## Rb₄SeTe (R-3m)
HSE06 hybrid DFT results
computed smallest valence-to-conduction band gap at the same k-point: 2.647 eV

## HfMo₃N₄ (I4/mmm)
r2SCAN meta-GGA results
remark: doubtful
formation enthalpy: -0.58 eV atom⁻¹

## Na₃IF₂ (P-3m1)
B1WC results
remark: without LO-TO splitting
highest-frequency Γ mode without LO–TO splitting: 288 cm⁻¹

## SrSnO₃ (Cmcm), +0.8% [100] uniaxial strain
HSE06+BSE results
index of refraction at 589 nm (excitons included): 2.061

## NaAgLiRhH6 (F-43m)
DFT-LDA results
computed Eg: 2.43 eV

## BaSr₂S₃ (Immm)
N12 results
remark: without LO-TO splitting
highest-frequency Γ mode without LO–TO splitting: 219 cm⁻¹

## γ′-Ni3Al (Pm-3m), +2.4% biaxial strain in the (110) plane
HSE06 hybrid DFT results
total magnetic moment per atom: 0.31 Bohr magnetons per atom
experimental value: unstrained Ni3Al (L12, Pm-3m): saturation moment per atom 0.0575 μB

## Mg₂SnS₃O (Cm), shear strain of +3.6% between the [001] and [010] directions
HSE06 hybrid DFT results
computed smallest valence-to-conduction band gap at the same k-point: 1.333 eV
energy relative to the unstrained structure: 1.830 meV/atom
shearing stress: 0.761 GPa